Calculated properties

Calculations on Ta2WMoC4 (space group P3m1, no. 156) with MACE-MPA-0 (machine-learned potential) yield a bulk elastic modulus of 369 GPa.

With MACE-MPA-0 (machine-learned potential), we obtain for Mg2InSbO6 (space group R3, no. 146) a bulk elastic modulus of 156 GPa.